Calculated properties

Formula	Symmetry	System	observed	Theory	Remark	Result
LiAgAu2	#22	-	-	revTPSS	-	DOS near EF (about ±0.4 eV) 0.247 states/eV per atom
magnesium ditantalate (MgTa2O6)	#136	(001) slab, 18.4 Å film	-	DFT (PBE)	doubtful: it includes the strain energy of another functional's geometry	surface energy σ 1.99 J/m²
TiNbGeSi3	C2	(100) surface, 4.2 Å film	-	DFT (r2SCAN)	-	DOS near EF (about ±0.2 eV) 0.462 states/eV per atom
GeBi2Te4	#166	freestanding sheet, 1 layer	bulk GeBi2Te4 (R-3m): band gap = 0.18 eV	DFT-LDA	-	computed bandgap energy 0.97 eV
PbSnTe2	R-3m	neutral Te-on-Pb antisite, 28-atom cell, from the pure elements	-	PET-OMat-S (machine-learned potential)	-	formation enthalpy 1.51 eV
α-molybdenum monoboride(110) surface	-	5.5 Å film	-	DFT (r2SCAN)	-	E_vac − EF 4.70 eV
Au4In7Sb	#38	Au_In (q = 0) defect (site 3 of 5), 24-atom cell, from the pure elements	-	MACE-MPA-0 (machine-learned potential)	-	formation enthalpy 0.29 eV
Sr2SeS	#123	Sb_Se defect, 1 in 8	-	DFT (PBE)	-	total spin moment per cell 1 μ_B; maximum spin magnetic moment on a single atom 0.233 μ_B
GaSe	P-6m2	Ge substituting for Ga (site 1 of 2), 1 in 16	-	PBE+D3(BJ)	-	a-axis lattice constant 3.793 Å; unit-cell edge length c 15.84 Å; mean distance between the dopant and its 4 nearest neighbours 2.541 Å; volume change per atom 0.772 %
A7 elemental antimony(0001) surface	-	3.7 Å film	-	PBE+D3(BJ)	-	E_vac − E_CBM 4.06 eV
Zr2SSe2Te	#156	-	-	PBE+D3(BJ)	-	DOS near EF (about ±0.4 eV) 0.469 states/eV per atom
InGaAlAs3(11-20) surface	#156	4.1 Å film	-	DFT (PBEsol)	-	surface energy σ 0.53 J/m²
HfSSe	#156	Zr_Hf defect (site 4 of 5), 1 in 15	-	PBE+D3(BJ)	-	ΔE_sub 0.01 eV
L12 ScPd3	-	V_Pd (q = 0) defect, 32-atom cell, Pd-rich	-	PET-OMat-S (machine-learned potential)	-	formation enthalpy 1.66 eV
CdHg5SeS5	#6	-	-	DFT (r2SCAN)	doubtful: it includes the strain energy of another functional's geometry	energy of mixing ΔE_mix (reference states: CdHg5S6 and CdHg5Se6, both in space group Pm) 7.204 meV/atom
BiRuO3(11-20) surface	#161	8.7 Å film	-	RPBE	-	DOS near EF (about ±0.2 eV) 0.686 states/eV per atom